First-principles data

Crystal, Case, Theory, Remark, Result
gaseous CoCp(thf), name: (cyclopentadienyl)(tetrahydrofuran)cobalt, r2SCAN-D4//ωB97X-D3(BJ), not checked against measurements, vertical ionization energy 5.66 eV; adiabatic ionization energy 5.55 eV
gaseous Cu(acac)(NMe3), name: (acetylacetonato)(trimethylamine)copper, r2SCAN-D4//ωB97X-D3(BJ), not checked against measurements; the double hybrid and the other functionals disagree, vertical ionization energy 6.37 eV; adiabatic ionization energy 6.00 eV
gaseous RhCp(CO)(thf), name: carbonyl(cyclopentadienyl)(tetrahydrofuran)rhodium, B2GP-PLYP-D3(BJ)//ωB97X-D3(BJ), not checked against measurements, vertical ionization energy 6.38 eV; adiabatic ionization energy 6.09 eV; adiabatic electron affinity (the anion is in loosely held pieces) 0.88 eV
gaseous Te(NH2)(NHtBu), name: amido(tert-butylamido)tellurium, B2GP-PLYP-D3(BJ)//ωB97X-D3(BJ), not checked against measurements, vertical ionization energy 7.94 eV; adiabatic electron affinity 0.27 eV; anion vertical detachment energy 1.44 eV
gaseous InMe(OSiMe3), name: methyl(trimethylsiloxo)indium, CCSD(T)//ωB97X-D3(BJ), not checked against measurements, vertical ionization energy 7.50 eV; adiabatic ionization energy 6.45 eV; vertical electron affinity 1.57 eV; adiabatic electron affinity 2.02 eV; anion vertical detachment energy 2.35 eV
gaseous LaCl3(thf), name: trichloro(tetrahydrofuran)lanthanum, r2SCAN-D4//ωB97X-D3(BJ), not checked against measurements; an electronic state is unsure, vertical ionization energy 9.61 eV
gaseous CoCp(CO)(NCMe), name: (acetonitrile)(carbonyl)(cyclopentadienyl)cobalt, ωB97M-V//ωB97X-D3(BJ), not checked against measurements; the double hybrid and the other functionals disagree; a ground state's spin is unsure, vertical ionization energy 5.73 eV; adiabatic ionization energy 5.50 eV
gaseous Pt(CO)2(PMe3), name: dicarbonyl(trimethylphosphine)platinum, r2SCAN-D4//ωB97X-D3(BJ), not checked against measurements, vertical ionization energy 7.69 eV; adiabatic ionization energy 6.96 eV; vertical electron affinity 0.55 eV; adiabatic electron affinity 0.79 eV; anion vertical detachment energy 0.85 eV
gaseous Fe(CO)4(PMe3), name: tetracarbonyl(trimethylphosphine)iron, B2GP-PLYP-D3(BJ)//ωB97X-D3(BJ), not checked against measurements; the double hybrid and the other functionals disagree, vertical ionization energy 8.87 eV; adiabatic ionization energy 8.49 eV
gaseous Zr(GeH3)(NMe2)3, name: tris(dimethylamido)(germyl)zirconium, ωB97M-V//ωB97X-D3(BJ), not checked against measurements, vertical ionization energy 8.01 eV; adiabatic ionization energy 7.38 eV; adiabatic electron affinity 0.21 eV; anion vertical detachment energy 0.69 eV
gaseous SnF4(C2H4), name: (ethylene)tetrafluorotin, CCSD(T)//ωB97X-D3(BJ), not checked against measurements, vertical ionization energy 12.07 eV; adiabatic ionization energy (the cation is in loosely held pieces) 10.38 eV; vertical electron affinity 0.88 eV; adiabatic electron affinity (the anion is in loosely held pieces) 2.14 eV; anion vertical detachment energy (the anion is in loosely held pieces) 3.84 eV
gaseous CoCp(CO)(NMe3), name: carbonyl(cyclopentadienyl)(trimethylamine)cobalt, ωB97M-V//ωB97X-D3(BJ), not checked against measurements; a ground state's spin is unsure, vertical ionization energy 6.13 eV; adiabatic ionization energy 5.66 eV
gaseous MgCp(SiMe3), name: (cyclopentadienyl)(trimethylsilyl)magnesium, B2GP-PLYP-D3(BJ)//ωB97X-D3(BJ), not checked against measurements, vertical ionization energy 7.86 eV; adiabatic ionization energy 7.17 eV
gaseous Cu(nacnac)(SMe2), "name: (dimethyl sulfide)(N,N'-dimethyl-2,4-pentanediiminato)copper", ωB97M-V//ωB97X-D3(BJ), not checked against measurements, vertical ionization energy 6.22 eV; adiabatic ionization energy 6.07 eV
gaseous SiF3(hmds), name: (bis(trimethylsilyl)amino)trifluorosilane, B2GP-PLYP-D3(BJ)//ωB97X-D3(BJ), not checked against measurements, vertical ionization energy 9.63 eV; adiabatic ionization energy 9.05 eV
gaseous PtHMe(cod), "name: (1,5-cyclooctadiene)hydrido(methyl)platinum", r2SCAN-D4//ωB97X-D3(BJ), not checked against measurements, vertical ionization energy 7.79 eV; adiabatic ionization energy 7.63 eV